Calculated properties

When Ba3 Po1 Se2 (P-3m1) is calculated with HISS+SOC, the theoretical band gap Eg is 1.60 eV. When the (110) surface of Zr2CrZn (P4/mmm) (9.2 Å film) is calculated with BEEF-vdW, the theoretical band gap Eg is 0.00 eV. We ran HSE06+D3 on Mo1 O8 W1 Zr1 (P3m1) and found that its theoretical band gap Eg is 4.84 eV. We ran DFT-HSE06 on a (001)-oriented Ge6 Ta2 W1 surface (C222) (20.1 Å thick film) and found that its theoretical band gap Eg is 0.00 eV.